We ran r2SCAN on intermetallic SrCuGa2Al (I-4m2) and found that its density of states within about 0.2 eV of the Fermi level is 0.330 states/eV per atom. When a (110)-oriented slab of intermetallic Fe4PtNi (about 8 Å thick, orientation given in the ordered crystal's axes, with copper in place of the outermost iron) is calculated with HSEsol, the work function is 4.72 eV.